Simulation summary

As1 Ga2 P1 in P3m1, +4.5% [11$\bar{2}$0]/[1$\bar{1}$00] shear strain by GFN1-xTB (tight binding) → lowest optical phonon at the zone centre (negative if imaginary) 58.23 cm⁻¹
hcp ruthenium in P6$_3$/mmc by GFN1-xTB (tight binding) → lowest optical phonon at the zone centre (negative if imaginary) 158.0 cm⁻¹
Cu1 In2 Sn1 in Fm$\bar{3}$m by PBE → lowest optical phonon at the zone centre (negative if imaginary) -30.81 cm⁻¹
Ge1 P4 Sn2 in P2$_1$/m by PET-OMAD-S (machine-learned potential) → lowest optical phonon at the zone centre (negative if imaginary) -105.9 cm⁻¹